At the transition-state theory on PBEsol level, a single Zn atom adsorbed on Si(111) with a monolayer of F (one atop each top-layer Si atom) (remark: the same calculation in r2SCAN+rVV10 missed its lab check on barriers; an idealized termination; the prefactor is assumed, and may be tenfold off; only a scale, as the barrier is under 3 kT) shows a site-to-site jump frequency per path along the easiest direction at 25 °C of 4.2e+12 s⁻¹, a site-to-site jump frequency per path along the easiest direction at 100 °C of 5.7e+12 s⁻¹, a site-to-site jump frequency per path along the easiest direction at 250 °C of 8.7e+12 s⁻¹ and a site-to-site jump frequency per path along the easiest direction at 400 °C of 1.2e+13 s⁻¹.
At the transition-state theory on RPBE with PBEsol's prefactor level, a single Fe adatom on Pd(111) (remark: the same calculation in r2SCAN+rVV10 missed its lab check on barriers; the slab's magnetism may be an artefact; only a scale, as the barrier is under 3 kT) shows a site-to-site jump frequency per path along the easiest direction at 250 °C of 1.6e+11 s⁻¹ and a site-to-site jump frequency per path along the easiest direction at 400 °C of 3.2e+11 s⁻¹.
According to transition-state theory on RPBE with r²SCAN+rVV10's prefactor, an isolated Sn adatom on Ru(0001) (remark: the same calculation in r2SCAN+rVV10 missed its lab check on barriers; only a scale, as the barrier is under 3 kT) has a site-to-site jump frequency per path along the easiest direction at 100 °C of 1.3e+11 s⁻¹, a site-to-site jump frequency per path along the easiest direction at 250 °C of 2.6e+11 s⁻¹ and a site-to-site jump frequency per path along the easiest direction at 400 °C of 3.9e+11 s⁻¹.
According to transition-state theory on r²SCAN+rVV10 with PBEsol's prefactor, an isolated O adatom on Rh(111) (remark: this method missed its lab check on barriers; the slab's magnetism may be an artefact) has a site-to-site jump frequency per path along the easiest direction at 25 °C of 7000 s⁻¹, a site-to-site jump frequency per path along the easiest direction at 100 °C of 470000 s⁻¹, a site-to-site jump frequency per path along the easiest direction at 250 °C of 5.6e+07 s⁻¹ and a site-to-site jump frequency per path along the easiest direction at 400 °C of 8e+08 s⁻¹.
According to transition-state theory on r²SCAN+rVV10, an isolated Ir adatom on Os(0001) (remark: this method missed its lab check on barriers) has a site-to-site jump frequency per path along the easiest direction at 25 °C of 5.4 s⁻¹, a site-to-site jump frequency per path along the easiest direction at 100 °C of 1200 s⁻¹, a site-to-site jump frequency per path along the easiest direction at 250 °C of 600000 s⁻¹ and a site-to-site jump frequency per path along the easiest direction at 400 °C of 1.9e+07 s⁻¹.
According to transition-state theory on PBEsol with r²SCAN+rVV10's prefactor, an isolated Cu adatom on Pt(111) covered with 0.25 ML of C (remark: not checked against measurements; the added element's arrangement is assumed) has a site-to-site jump frequency per path along the easiest direction at 25 °C of 650 s⁻¹, a site-to-site jump frequency per path along the easiest direction at 100 °C of 59000 s⁻¹, a site-to-site jump frequency per path along the easiest direction at 250 °C of 1e+07 s⁻¹ and a site-to-site jump frequency per path along the easiest direction at 400 °C of 1.8e+08 s⁻¹.
According to transition-state theory on PBEsol, an isolated S adatom on Zr(0001) (remark: the same calculation in r2SCAN+rVV10 missed its lab check on barriers; the prefactor is assumed, and may be tenfold off) has a site-to-site jump frequency per path along the easiest direction at 25 °C of 5.4e+10 s⁻¹ and a site-to-site jump frequency per path along the easiest direction at 100 °C of 1.7e+11 s⁻¹.
According to transition-state theory on PBEsol with r²SCAN+rVV10's prefactor, a single Ti adatom on 1L-MoTe₂ (remark: the same calculation in r2SCAN+rVV10 missed its lab check on barriers; a closer site of lower spin may have been missed) has a site-to-site jump frequency per path along the easiest direction at 25 °C of 750 s⁻¹, a site-to-site jump frequency per path along the easiest direction at 100 °C of 72000 s⁻¹, a site-to-site jump frequency per path along the easiest direction at 250 °C of 1.3e+07 s⁻¹ and a site-to-site jump frequency per path along the easiest direction at 400 °C of 2.3e+08 s⁻¹.
According to transition-state theory on PBEsol, a single Zn adatom on Ti(0001) (remark: the same calculation in r2SCAN+rVV10 missed its lab check on barriers; the program warned about an electronic state; only a scale, as the barrier is under 3 kT) has a site-to-site jump frequency per path along the easiest direction at 100 °C of 1.6e+11 s⁻¹, a site-to-site jump frequency per path along the easiest direction at 250 °C of 3.5e+11 s⁻¹ and a site-to-site jump frequency per path along the easiest direction at 400 °C of 5.3e+11 s⁻¹.
According to transition-state theory on RPBE with r²SCAN+rVV10's prefactor, an isolated P adatom on W(100) (remark: the same calculation in r2SCAN+rVV10 missed its lab check on barriers) has a site-to-site jump frequency per path along the easiest direction at 25 °C of 5.4e-16 s⁻¹, a site-to-site jump frequency per path along the easiest direction at 100 °C of 2.5e-10 s⁻¹, a site-to-site jump frequency per path along the easiest direction at 250 °C of 0.00073 s⁻¹ and a site-to-site jump frequency per path along the easiest direction at 400 °C of 2.8 s⁻¹.
According to transition-state theory on PBEsol with r²SCAN+rVV10's prefactor, a single Zr adatom on Nb(110) (remark: the same calculation in r2SCAN+rVV10 missed its lab check on barriers; only a scale, as the barrier is under 3 kT) has a site-to-site jump frequency per path along the easiest direction at 400 °C of 8e+10 s⁻¹.
At the transition-state theory on r²SCAN+rVV10 level, an adsorbed Al monomer on ML 1T-HfS₂ (remark: this method missed its lab check on barriers; may depend on the cell and k-mesh; only a scale, as the barrier is under 3 kT) shows a site-to-site jump frequency per path along the easiest direction at 400 °C of 1.9e+11 s⁻¹.
According to transition-state theory on r²SCAN+rVV10, a single W adatom on Cu(111) with Ge in a quarter of its top layer (remark: not checked against measurements; the adatom is metastable, as it's lower once it enters or rearranges the surface; functionals disagree on its spin; the added element's arrangement is assumed; the prefactor is assumed, and may be tenfold off) has a site-to-site jump frequency per path along the easiest direction at 25 °C of 1.9e+11 s⁻¹.
According to transition-state theory on HSE06//r²SCAN+rVV10 with r²SCAN+rVV10's prefactor, a single Ni adatom on monolayer WS₂ under 3% of biaxial tension (remark: the same calculation in r2SCAN+rVV10 missed its lab check on barriers) has a site-to-site jump frequency per path along the easiest direction at 25 °C of 0.42 s⁻¹, a site-to-site jump frequency per path along the easiest direction at 100 °C of 180 s⁻¹, a site-to-site jump frequency per path along the easiest direction at 250 °C of 170000 s⁻¹ and a site-to-site jump frequency per path along the easiest direction at 400 °C of 7.9e+06 s⁻¹.
According to transition-state theory on r²SCAN+rVV10, an isolated Au adatom on strained Ta(110) (in-plane ε_xx = ε_yy = −1.5%) (remark: not checked against measurements) has a site-to-site jump frequency per path along the easiest direction at 25 °C of 96000 s⁻¹, a site-to-site jump frequency per path along the easiest direction at 100 °C of 2.4e+06 s⁻¹, a site-to-site jump frequency per path along the easiest direction at 250 °C of 9.3e+07 s⁻¹ and a site-to-site jump frequency per path along the easiest direction at 400 °C of 7.1e+08 s⁻¹.
According to transition-state theory on r²SCAN+rVV10, an isolated Hf adatom on Al(111) (remark: this method missed its lab check on barriers) has a site-to-site jump frequency per path along the easiest direction at 25 °C of 1.6e+10 s⁻¹ and a site-to-site jump frequency per path along the easiest direction at 100 °C of 3.7e+10 s⁻¹.
According to transition-state theory on HSE06//r²SCAN+rVV10 with r²SCAN+rVV10's prefactor, a single Ti adatom on 1L-WSe₂ (remark: the same calculation in r2SCAN+rVV10 missed its lab check on barriers) has a site-to-site jump frequency per path along the easiest direction at 25 °C of 3.6e+09 s⁻¹, a site-to-site jump frequency per path along the easiest direction at 100 °C of 1.8e+10 s⁻¹, a site-to-site jump frequency per path along the easiest direction at 250 °C of 1.2e+11 s⁻¹ and a site-to-site jump frequency per path along the easiest direction at 400 °C of 3.2e+11 s⁻¹.
According to transition-state theory on r²SCAN+rVV10, a single Co adatom on bare rutile TiO2(110) (remark: this method missed its lab check on barriers; the adatom is metastable, as it's lower once it enters or rearranges the surface; may depend on the cell and k-mesh; depends on the slab's thickness) has a site-to-site jump frequency per path along the easiest direction at 25 °C of 350 s⁻¹, a site-to-site jump frequency per path along the easiest direction at 100 °C of 37000 s⁻¹, a site-to-site jump frequency per path along the easiest direction at 250 °C of 7.5e+06 s⁻¹ and a site-to-site jump frequency per path along the easiest direction at 400 °C of 1.4e+08 s⁻¹.
At the transition-state theory on PBEsol with r²SCAN+rVV10's prefactor level, an isolated manganese adatom on the (111) surface of gold subjected to 1.5% tensile biaxial strain (remark: not checked against measurements; only a scale, as the barrier is under 3 kT) shows a site-to-site jump frequency per path along the easiest direction at 25 °C of 1.7e+11 s⁻¹, a site-to-site jump frequency per path along the easiest direction at 100 °C of 3e+11 s⁻¹, a site-to-site jump frequency per path along the easiest direction at 250 °C of 5.6e+11 s⁻¹ and a site-to-site jump frequency per path along the easiest direction at 400 °C of 7.9e+11 s⁻¹.
According to transition-state theory on PBEsol with r²SCAN+rVV10's prefactor, an isolated aluminum atom adsorbed on pristine monoclinic HfO₂(-111) (remark: the same calculation in r2SCAN+rVV10 missed its lab check on barriers) has a site-to-site jump frequency per path along the easiest direction at 25 °C of 0.014 s⁻¹, a site-to-site jump frequency per path along the easiest direction at 100 °C of 13 s⁻¹, a site-to-site jump frequency per path along the easiest direction at 250 °C of 35000 s⁻¹ and a site-to-site jump frequency per path along the easiest direction at 400 °C of 2.8e+06 s⁻¹.
At the transition-state theory on RPBE level, an isolated Rh adatom on Ni(100) (remark: the same calculation in r2SCAN+rVV10 missed its lab check on barriers) shows a site-to-site jump frequency per path along the easiest direction at 25 °C of 0.023 s⁻¹, a site-to-site jump frequency per path along the easiest direction at 100 °C of 16 s⁻¹, a site-to-site jump frequency per path along the easiest direction at 250 °C of 27000 s⁻¹ and a site-to-site jump frequency per path along the easiest direction at 400 °C of 1.6e+06 s⁻¹.
According to transition-state theory on PBEsol with r²SCAN+rVV10's prefactor, an isolated F adatom on Ag(110) (remark: the same calculation in r2SCAN+rVV10 missed its lab check on barriers) has a site-to-site jump frequency per path along the easiest direction at 25 °C of 1.3e+11 s⁻¹.
At the transition-state theory on r²SCAN+rVV10 level, a single Sb adatom on Mo(211) (remark: this method missed its lab check on barriers; the slab's magnetism may be an artefact) shows a site-to-site jump frequency per path along the easiest direction at 25 °C of 2100 s⁻¹, a site-to-site jump frequency per path along the easiest direction at 100 °C of 130000 s⁻¹, a site-to-site jump frequency per path along the easiest direction at 250 °C of 1.4e+07 s⁻¹ and a site-to-site jump frequency per path along the easiest direction at 400 °C of 2e+08 s⁻¹.
At the transition-state theory on rev-vdW-DF2 with r²SCAN+rVV10's prefactor level, a single Bi adatom on clean ZrN(100) (remark: the same calculation in r2SCAN+rVV10 missed its lab check on barriers; the program warned about an electronic state) shows a site-to-site jump frequency per path along the easiest direction at 25 °C of 0.052 s⁻¹, a site-to-site jump frequency per path along the easiest direction at 100 °C of 29 s⁻¹, a site-to-site jump frequency per path along the easiest direction at 250 °C of 39000 s⁻¹ and a site-to-site jump frequency per path along the easiest direction at 400 °C of 2.1e+06 s⁻¹.